DFT results

hexagonal LuPtIn in P-62m, crystal structure from r2SCAN; DFT-PBEsol; product ρλ of resistivity and mean free path (constant mean free path, along a): 22.2 ×10⁻¹⁶ Ω m²; product ρλ of resistivity and mean free path (constant mean free path, along c): 9.32 ×10⁻¹⁶ Ω m²; product ρλ of resistivity and mean free path (constant mean free path, from the conductivity's mean over directions): 15.2 ×10⁻¹⁶ Ω m²
tetragonal Pd5ZnP in P4/mmm; DFT-r2SCAN (remark: not checked against measurements); product ρλ of resistivity and mean free path (constant mean free path, along a): 17.4 ×10⁻¹⁶ Ω m²; product ρλ of resistivity and mean free path (constant mean free path, along c): 12.2 ×10⁻¹⁶ Ω m²; product ρλ of resistivity and mean free path (constant mean free path, averaged over directions): 15.2 ×10⁻¹⁶ Ω m²
Sr2N in R-3m, r2SCAN structure; DFT-PBEsol (remark: without dispersion, so weakly bound layers or chains may lie too far apart); product ρλ of resistivity and mean free path (constant mean free path, along a): 26.2 ×10⁻¹⁶ Ω m²; product ρλ of resistivity and mean free path (constant mean free path, along c): 210 ×10⁻¹⁶ Ω m²; product ρλ of resistivity and mean free path (constant mean free path, from the conductivity's mean over directions): 36.9 ×10⁻¹⁶ Ω m²
Ni3Sn-type lanthanum trialuminide, crystal structure from r2SCAN; r²SCAN + SOC; product ρλ of resistivity and mean free path (constant mean free path, along a): 38.3 ×10⁻¹⁶ Ω m²; product ρλ of resistivity and mean free path (constant mean free path, along c): 12.9 ×10⁻¹⁶ Ω m²; product ρλ of resistivity and mean free path (constant mean free path, from the conductivity's mean over directions): 23.2 ×10⁻¹⁶ Ω m²
hexagonal TaReSi in P-62m, crystal structure from r2SCAN; DFT-r2SCAN; product ρλ of resistivity and mean free path (constant mean free path, along a): 20.9 ×10⁻¹⁶ Ω m²; product ρλ of resistivity and mean free path (constant mean free path, along c): 12.0 ×10⁻¹⁶ Ω m²; product ρλ of resistivity and mean free path (constant mean free path, from the conductivity's mean over directions): 16.8 ×10⁻¹⁶ Ω m²
rhombohedral HfNi3 in R-3m, crystal structure from r2SCAN; LAK; product ρλ of resistivity and mean free path (constant mean free path, along a): 70.5 ×10⁻¹⁶ Ω m²; product ρλ of resistivity and mean free path (constant mean free path, along c): 28.1 ×10⁻¹⁶ Ω m²; product ρλ of resistivity and mean free path (constant mean free path, from the conductivity's mean over directions): 46.9 ×10⁻¹⁶ Ω m²
tetragonal La2BiN in P4/nmm, crystal structure from r2SCAN; LAK (remark: without dispersion, so weakly bound layers or chains may lie too far apart; its Fermi surface is small, so slight doping could change this greatly; it has a gap, or nearly one, in some functional, so may be no metal); product ρλ of resistivity and mean free path (constant mean free path, along a): 514 ×10⁻¹⁶ Ω m²; product ρλ of resistivity and mean free path (constant mean free path, along c): 562 ×10⁻¹⁶ Ω m²; product ρλ of resistivity and mean free path (constant mean free path, from the conductivity's mean over directions): 529 ×10⁻¹⁶ Ω m²
orthorhombic TaCoSi in Pnma, at the r2SCAN equilibrium geometry, lattice constants ordered b < a < c; r²SCAN + SOC; product ρλ of resistivity and mean free path (constant mean free path, along a): 76.6 ×10⁻¹⁶ Ω m²; product ρλ of resistivity and mean free path (constant mean free path, along b): 42.3 ×10⁻¹⁶ Ω m²; product ρλ of resistivity and mean free path (constant mean free path, along c): 63.5 ×10⁻¹⁶ Ω m²; product ρλ of resistivity and mean free path (constant mean free path, from the conductivity's mean over directions): 57.2 ×10⁻¹⁶ Ω m²
orthorhombic Ca3Au in Pnma, geometry optimized at the r²SCAN level, axis convention c < a < b; DFT-PBEsol; product ρλ of resistivity and mean free path (constant mean free path, along a): 28.3 ×10⁻¹⁶ Ω m²; product ρλ of resistivity and mean free path (constant mean free path, along b): 19.7 ×10⁻¹⁶ Ω m²; product ρλ of resistivity and mean free path (constant mean free path, along c): 24.6 ×10⁻¹⁶ Ω m²; product ρλ of resistivity and mean free path (constant mean free path, from the conductivity's mean over directions): 23.7 ×10⁻¹⁶ Ω m²
hexagonal MoIr3 in P63/mmc; DFT-r2SCAN (remark: not checked against measurements); product ρλ of resistivity and mean free path (constant mean free path, along a): 9.59 ×10⁻¹⁶ Ω m²; product ρλ of resistivity and mean free path (constant mean free path, along c): 8.43 ×10⁻¹⁶ Ω m²; product ρλ of resistivity and mean free path (constant mean free path, averaged over directions): 9.17 ×10⁻¹⁶ Ω m²
cubic AuIn2 in Fm-3m, crystal structure from r2SCAN; LAK; product ρλ of resistivity and mean free path (constant mean free path): 11.4 ×10⁻¹⁶ Ω m²
CaC2-type yttrium dicarbide, crystal structure from r2SCAN; DFT-PBEsol; product ρλ of resistivity and mean free path (constant mean free path, along a): 12.0 ×10⁻¹⁶ Ω m²; product ρλ of resistivity and mean free path (constant mean free path, along c): 8.25 ×10⁻¹⁶ Ω m²; product ρλ of resistivity and mean free path (constant mean free path, from the conductivity's mean over directions): 10.4 ×10⁻¹⁶ Ω m²